Simulation summary

Task: estimate the r²SCAN result for tetragonal AgSbHF$_{5}$ (#107) (remark: doubtful: the cell and its end members may not have kept one structure).
Answer: ΔH$_{mix}$ relative to AgSbF$_{6}$ (Fm$\bar{3}$m) and AgSbH$_{6}$ (Fm$\bar{3}$m) -37.07 meV per atom